Calculated properties

monoclinic HfO₂ [P2₁/c, monoclinic], N_O–N_O, O sites: CN = 3 to Hf, d_avg = 2.08 Å, and CN = 3 to Hf, d_avg = 2.08 Å, M = 1 μB (q = +3), 2 μB (q = +2), metastable at q = +3 | HSE06 + one-dimensional multiphonon theory (remark: it has rearranged away from the named sites; the spin is unsure; the host also self-traps holes; the repulsion is overstated; such values missed their lab check badly, and real capture can be far faster) | direct multiphonon capture cross-section at 300 K (hole capture at charge +2): 1.4e-20 cm² | direct multiphonon capture cross-section at 150 K (hole capture at charge +2): 2.4e-22 cm² | direct multiphonon capture cross-section at 450 K (hole capture at charge +2): 1.1e-19 cm² | direct multiphonon capture coefficient at 300 K (hole capture at charge +2): 9.4e-14 cm³/s | activation energy of the capture cross-section near 300 K (hole capture at charge +2): 0.14 eV
wurtzite AlN [P6₃mc, hexagonal], Hf_Al–O_N, charge -1, spin 1/2, about Cs symmetry, nucleus: N with 4 Al at 1.87 to 1.94 Å, 4.12 Å from the atom with the most spin, mean of 2 alike | hybrid DFT (HSE06) | net p spin on the atom (in its PAW sphere): 0.008 electrons
α-cristobalite SiO₂(101) surface with 4.9 single silanol groups per nm², band of the symmetric Si-C stretch of CH3 bonded to Si (mixed with the symmetric Si-O stretch of O bonded to two Si; one mode per cell) at the reacting site before the step O-SiMe3* + WF6 → O-WF5* + SiMe3F (earlier: SiMe3(NMe2) binds at O-H and loses NMe2 as HNMe2), cell area 1.6 nm² | rev-vdW-DF2 (remark: such values missed their lab check in r2SCAN+rVV10; less sure, as it couples to atoms that were held) | harmonic wavenumber: 579 cm-1
the reaction Mo((CH3)3CN)2Cl2* → Mo(CH3C(CH2)(CH3)N)((CH3)3CN)Cl2* + H* on Mo(110) precovered with 14.3 Al per nm², 1.75 nm² cell | rev-vdW-DF2 (remark: this method missed its lab check on clean surfaces' barriers; an adsorbed state may be short-lived; it may split as it lands) | activation barrier from the adsorbed reactant: 0.97 eV
amorphous In-Ga-Zn oxide (In:Ga:Zn = 2:3:1), Ga atom (with a share of the trapped electrons; neighbours O at 1.89, 1.91 and 2.01 Å; nearest metal Ga at 2.60 Å; 1.58 Å from the defect) at an O vacancy with one H 2.1 Å away (charge -1; as H on metal; the missing O was bonded to 1 In and 2 Ga; the metals nearest to the vacant site are Ga at 1.6 Å, Ga at 1.6 Å, In at 2.3 Å, Ga at 3.5 Å and Ga at 3.8 Å) | DFT (r2SCAN) (remark: a learned potential made the glass; metals trap two of the electrons, and in HSE06 such forms are almost never as stable as charge +1) | gain of s electrons in the atom's sphere (relative to the same atom without the defect): 0.10
decomposition of SiH₃N(CH₃)₂* to N(CH₃)₂* + SiH₃* on CO-covered Co/Si-terminated CoSi(100) at 3.4 CO/nm², surface cell area 1.17 nm² | optB88-vdW//rev-vdW-DF2 (remark: the same calculation in rev-vdW-DF2 missed its lab check on clean surfaces' barriers; only an estimate, as no saddle converged; the clean surface's value is doubtful) | energy of the transition state less that on the clean surface, both relative to the gas: 0.01 eV
hafnium on the gallium site near the interface of a-HfO₂ on a-InGaZnO₄, d = 2.9 Å from interface 1 into a-InGaZnO₄, local coordination 4 × O | TASK (remark: one site in one model; shallow levels aren't counted) | stable charge across the gap of amorphous InGaZnO4: 1 e
bare monoclinic ZrO2(-111), reaction Zr(SCH3)3* + CH3SH(g) → Zr(SCH3)4* + H* (on O) at a top Zr atom (originally bonded to 6 O), 1.33 nm² cell | HSE06-D3(BJ)//r²SCAN+rVV10 (remark: not checked against measurements; a state may be metastable) | reaction energy of the ligand's uptake: -0.79 eV
zincite (ZnO), P_O, charge -1, C3v symmetry, atom: the defect's P, with 4 Zn as neighbours | RPBE at r²SCAN's lattice | single-atom (Einstein) wavenumber (stiffest axis, with all other atoms held): 377 cm-1
cubic RuSi [Pm3̄m, cubic], vacancy-mediated migration of manganese, occupying the Si lattice site, associated with a missing Si atom | RPBE on r²SCAN geometries (remark: not checked against measurements; activation energies built on it missed their lab check) | migration barrier (in all three dimensions): 2.89 eV | top of the highest hop in which the guest moves (above the lowest guest-vacancy pair): 2.89 eV
BN [F-43m], Cr on B's site, charge -1, spin 2, about Cs symmetry, nucleus: Cr with 4 N at 1.84 to 1.87 Å, part of the defect and with the most spin | r²SCAN on HSE06 geometries | net spin on the atom (in its Voronoi cell): 3.149 electrons
amorphous Ga-Zn oxide (Ga:Zn = 5:1), Ga atom (with a share of the trapped electrons; neighbours O at 1.84, 1.86 and 1.89 Å; nearest metal Ga at 2.83 Å; 1.71 Å from the defect) at an O vacancy (charge 0; the missing O was bonded to 2 Ga and 1 Zn; nearest metals Zn at 1.6 Å, Ga at 1.7 Å, Ga at 1.7 Å, Ga at 3.2 Å and Ga at 3.7 Å) | DFT (r2SCAN) (remark: such values missed their lab check; a learned potential made the glass) | quadrupole coupling C_Q of ⁷¹Ga: 20.4 MHz | field-gradient asymmetry η: 0.57
the gas-phase ligand exchange Rh(Me-amd)(CO)2 + Al(CH3)3 → Rh(CH3)(CO)2 + Al(Me-amd)(CH3)2, Me-amd: N,N'-dimethylacetamidinate | ωB97M-V on a saddle from the learned potential OrbMol-v2 (remark: not checked against measurements; DFT didn't confirm this saddle) | transition-state electronic energy relative to the separated reactants (singlet path, step 2 of 2): -151.1 kJ/mol
Sc in place of one Ni atom 0.1 Å below the Ni/Si-terminated NiSi(010) surface, axes b < a < c, Sc relaxes off the site | r²SCAN+rVV10 on rescaled rev-vdW-DF2 geometries (remark: the same calculation in rev-vdW-DF2 missed its lab check on pure metals; metastable, as a structure with a displaced host atom lies lower) | substitution energy (Sc taken from solid Sc, Ni returned to ferromagnetic solid Ni): -0.91 eV | segregation energy (from the like site 5.0 Å deep, negative if this site is favored): -3.13 eV
interstitial O near the interfaces of SiO₂ on 4H-SiC(0001) and (000-1), 2.0 Å into the amorphous SiO2 from interface 2, the C face, (000-1), of 4H-SiC against SiO2, bonded to 1 O + 1 Si at charge 0, bonded to 2 Si at charge -2, Fermi level at the VBM of 4H-SiC, against O2 molecules | DFT (r2SCAN) (remark: one site in one model; its rebonding leaves an atom further out short of a bond; its depth differs with its charge; not checked against measurements) | formation energy (charge -1): 1.80 eV
α-Al2O3 [R-3c], Cl on O's site next to Ge on Al's site, charge +1, spin 1/2, about C1 symmetry, nucleus: Ge with 5 O at 1.83 to 2.21 Å and 1 Cl at 2.38 Å, part of the defect and with the most spin | PBEsol on HSE06 geometries (remark: this charge is never the stable one) | quadrupole coupling eQVzz/h of ⁷³Ge: 33.6 MHz | net spin on the atom (in its Voronoi cell): 0.361 electrons
H-terminated Si(001)-(2×1), band of the bend of SiH bonded to two Si and Sn (the lower in wavenumber of 2 such; one mode per cell) at the reacting site before the step H* + H* → H2(g) (at neighbouring atoms of two dimers in one row (Si-H and Sn-H)), cell area 2.4 nm² | DFT (PBEsol) | harmonic wavenumber: 547 cm-1
4H-SiC [P6₃mc, hexagonal], Si_C–Oᵢ, quasi-cubic (k) C site, total magnetic moment 0 μB for q = +2 and 1 μB for q = +1, metastable configuration for q = +2 | DD-r²SCAN (remark: one charge is never the lowest (negative U); other motions may carry the capture; such barriers missed their lab check, and real ones can be far lower) | Marcus capture barrier (electron capture at charge +2): 0.11 eV
Ru(0001), with a full layer of H in fcc hollows, intact adsorbed SiF2, coverage 0.99 per nm² | r²SCAN on r²SCAN+rVV10 geometries (remark: a bond of the surface opens) | work function with the adsorbate: 5.35 eV
aqueous equilibrium [Ce(H2O)9]⁴⁺ + NO3⁻ ⇌ [Ce(NO3)(H2O)8]³⁺ + H2O, ligand, in any protonation state: nitrate | LC-ωPBE-D3(BJ)/SMD//B3LYP-D4 with no outer waters (remark: the same calculation in ωB97M-V/SMD missed its lab check; the method's mean absolute error on like measurements is 10.4 log units) | log10 of the binding constant at 25 °C: 2.0
Ta(CH₃)₂Cl₂* + NH₂* formation from Ta(CH₃)₂(NH₂)Cl₂* on the (101̄1) plane of ε-TaN with a terminating N layer | RPBE//rev-vdW-DF2 (remark: this method puts whole depositions too far uphill; a bond is so stretched that an adsorbate may be little more than its pieces) | reaction energy (each species adsorbed separately): -0.83 eV
amorphous InGaZnO4 with 6.9 OH per nm², band of the O-H stretch of OH bonded to Ga and In (one mode per cell) at the reacting site after the step O-H* + AlMe3 → O-AlMe2* + CH4, 1.2 nm² cell | rev-vdW-DF2 (remark: one small patch, and a learned potential made the glass; the product may have lower forms) | mean length of the stretching bonds: 0.974 Å
formation of [Zr(C₃H₄O₃)(H₂O)₆]²⁺ from [Zr(OH)₂(H₂O)₆]²⁺ and C₃H₆O₃ with release of 2 H₂O in aqueous solution, ligand, in any protonation state: L-lactate | ωB97M-V/C-PCM//B3LYP-D4 with no outer waters (remark: not checked against measurements, and ωB97M-V/SMD's mean absolute error on binding constants is 9.3 log units) | log10 of the equilibrium constant at 25 °C: 3.8
the reaction BHN(C(CH3)(NCH3))(CH3)* → Me-amd* + BH* on Co(0001), Me-amd: N,N'-dimethylacetamidinate | RPBE//rev-vdW-DF2 | activation barrier from the adsorbed reactant: 0.64 eV